- ZrVSe4 [P2/m], sheet, 2 layers: rVV10+SOC electronic density of states near the Fermi level (within about 0.2 eV) 0.519 states/eV per atom, largest atomic spin magnetic moment 1.242 μ_B, max. abs. orbital moment on a single atom 0.029 μ_B